Computed values

* cubic In2O3, Mo_{In}-F_{i} pair, charge 0, spin 1, on the In site with 6 O at a mean 2.19 Å, about C1 symmetry, nucleus: In with 6 O at 2.13 to 2.22 Å, 3.35 Å from the atom with the most spin: r2SCAN on HSE06 geometries (remark: the sign means little, as η is near 1) e²Qq/h of ¹¹⁵In 121 MHz